When an interstitial oxygen atom adjacent to silicon-site hafnium in beta-Si3N4 (charge -2) is calculated with DFT-r2SCAN (remark: such values missed their lab check), the N 1s initial-state CLS (binding-energy scale, perfect-crystal reference) of one atom at a distance of 2.1 Å from the defect centre is -1.77 eV, the initial-state N 1s core-level shift (CLS) in binding energy vs. pristine bulk, mean over 2 atoms 2.3 Å from the defect centre is -1.67 eV, the Si 2p initial-state CLS (binding-energy scale, perfect-crystal reference) of one atom at a distance of 2.4 Å from the defect centre is -1.20 eV, the N 1s initial-state CLS (binding-energy scale, perfect-crystal reference) of one atom at a distance of 2.6 Å from the defect centre is -0.52 eV, the initial-state Si 2p core-level shift (CLS) in binding energy vs. pristine bulk, mean over 2 atoms 2.8 Å from the defect centre is -1.04 eV and the initial-state Si 2p core-level shift (CLS) in binding energy vs. pristine bulk, mean over 2 atoms 3.0 Å from the defect centre is -0.88 eV.